DFT results

La$_2$ZnS$_4$ in Pnma, orthorhombic was studied in r2SCAN+rVV10, where its centroid of the occupied S 3p PDOS (E$_{VBM}$ = 0) equals -1.32 eV.
La$_2$ScRh$_4$Sn$_3$ in P-4m2, tetragonal was studied in r2SCAN, where its Re ε$_r$ at 633 nm wavelength equals 5.4 and its imaginary part of the dielectric constant at a wavelength of 633 nm equals 17.
Within r2SCAN, CaAcMg$_2$ in Fm-3m, cubic is found to have an imaginary dielectric function ε$_2$ (interband only) at 0.5 eV of 47, an imaginary dielectric function ε$_2$ (interband only) at 0.75 eV of 39, an imaginary dielectric function ε$_2$ (interband only) at 1 eV of 26, an imaginary dielectric function ε$_2$ (interband only) at 1.25 eV of 18, an imaginary dielectric function ε$_2$ (interband only) at 1.5 eV of 15 and an imaginary dielectric function ε$_2$ (interband only) at 2 eV of 16.
Within r2SCAN, double perovskite LiBa$_2$ReO$_6$ in Fm-3m, cubic is found to have a number of electrons in occupied 5p states per Ba atom of 5.9, a centroid of the occupied Ba 5p PDOS (E$_{VBM}$ = 0) of -10.29 eV, a number of electrons in occupied 5d states per Re atom of 3.8, a centroid of the occupied Re 5d PDOS (E$_{VBM}$ = 0) of -4.59 eV, a number of electrons in occupied 2p states per O atom of 5.0 and a centroid of the occupied O 2p PDOS (E$_{VBM}$ = 0) of -1.93 eV.
Sc$_3$Au$_2$Ga$_3$ in P-62m, hexagonal was studied in r2SCAN, where its electric field gradient (EFG) V$_{zz}$ at scandium nuclei equals 2.68 ×10²¹ V/m², its EFG asymmetry parameter η at the Sc site equals 0.84, its magnitude of C$_Q$(Sc) equals 14.3 MHz, its highest pure quadrupole resonance frequency of scandium equals 2.82 MHz, its electric field gradient (EFG) V$_{zz}$ at gallium nuclei equals -6.45 ×10²¹ V/m² and its EFG asymmetry parameter η at the Ga site equals 0.15.
AgCuGa$_2$Te$_2$Se$_2$ in C2, monoclinic was studied in r2SCAN+rVV10, where its elastic stiffness constant C$_{46}$ equals 0.2 GPa.
Within r2SCAN+rVV10, BiSbSeBr in R-3m, rhombohedral is found to have an E(VB) − E(VB−1) of 0.00 eV.
HfNi$_2$Si$_2$ in P4/nmm, tetragonal was studied in r2SCAN (remark: metallic, and in good metals electrons carry most of the heat), where its Pugh's ratio B/G equals 2.72, its v$_l$ equals 5.71 km s⁻¹, its transverse elastic wave velocity v$_t$ equals 2.84 km s⁻¹, its average acoustic velocity equals 3.18 km s⁻¹, its Debye temperature θ$_D$ equals 400 K and its κ$_{ph}$,min equals 1.1 W m-1 K-1.
Within r2SCAN+rVV10, C$_{12}$H$_{12}$N$_{10}$NiO$_4$S$_2$ in P-1, triclinic is found to have a bulk modulus K of 17 GPa.
Within r2SCAN, TaIr$_4$Al$_5$ in P4/mmm, tetragonal is found to have a mean net atomic charge of Ta from Bader analysis of -0.25 e, a mean net atomic charge of Ir from Bader analysis of -2.41 e and a mean net atomic charge of Al from Bader analysis of 1.98 e.
Within r2SCAN+rVV10, TiNbSe$_4$ in C2/m, monoclinic is found to have an imaginary dielectric function ε$_2$ (interband only) at 3 eV of 6.5 and an imaginary dielectric function ε$_2$ (interband only) at 5 eV of 11.
TaIrCuGa in F-43m, cubic was studied in r2SCAN, where its number of electrons in occupied 4s states per Ga atom equals 1.1, its centroid of the occupied Ga 4s PDOS (E$_{VBM}$ = 0) equals -7.89 eV, its number of electrons in occupied 4p states per Ga atom equals 2.6 and its centroid of the occupied Ga 4p PDOS (E$_{VBM}$ = 0) equals -4.07 eV.
Within r2SCAN, Mn3Co2RuAs3 in Amm2 is found to have a volume per atom of 13.7 Å3/atom.
Within r2SCAN, Mn4ZnGaN2 in P-6m2 is found to have a slope of ln(magnetic moment) vs. ln(volume) of 1.20 and a bulk modulus of 80.0 GPa.
HfTaFeCo in F-43m was studied in r2SCAN, where its volume magnetization μ$_{0M}$ equals 0.38 T and its spin polarization ratio at the Fermi level equals 58 %.
superhydrous phase B (Mg$_{10}$Si$_3$O$_{14}$(OH)$_4$) in Pnnm, orthorhombic was studied in r2SCAN, where its Pugh's ratio B/G equals 1.53, its v$_l$ equals 9.27 km s⁻¹, its transverse elastic wave velocity v$_t$ equals 5.48 km s⁻¹, its average acoustic velocity equals 6.07 km s⁻¹, its Debye temperature θ$_D$ equals 873 K and its κ$_{ph}$,min equals 2.6 W m-1 K-1. In experiments on it, the longitudinal speed of sound is 9.23 km/s (superhydrous B, Hill average of single-crystal elastic constants) and the transverse speed of sound is 5.4 km/s (superhydrous B, Hill average of single-crystal elastic constants).